First-principles data

formula	space group	case	functional	remark	ΔE (vs. Pm3̄m phase) [meV/atom]
tetragonal strontium tin oxide	I4/mcm, tetragonal	-	PBE	-	-32.83
Si	Cmcm	-	SCC-DFTB (tight binding)	doubtful: it includes the strain energy of another functional's geometry	52.33
cubic BaSnO3	Pm-3m	started as P4mm	LDA	doubtful: it includes the strain energy of another functional's geometry	0.22
elemental bismuth	P4/nmm, tetragonal	-	PBE+D3(BJ)	doubtful: it includes the strain energy of another functional's geometry	-20.07
CsPbF3	I4/mcm	-	PBE	-	-5.03
body-centered cubic elemental tin	-	-	r2SCAN+D3(BJ)	doubtful: it includes the strain energy of another functional's geometry	74.92
cubic BaTiO3	Pm-3m	started as Pmmm	r2SCAN	-	0.03
lead titanium oxide	P4mm, tetragonal	-	LDA	doubtful: it includes the strain energy of another functional's geometry	-11.21